First-principles data

1. the gas-phase dissociative ionization e⁻ + Al(allyl)3 → Al(allyl)2 + allyl⁺ + 2 e⁻: r2SCAN-D4//ωB97X-D3(BJ) (remark: not checked against measurements) 0 K thermochemical limit for the reaction 10.62 eV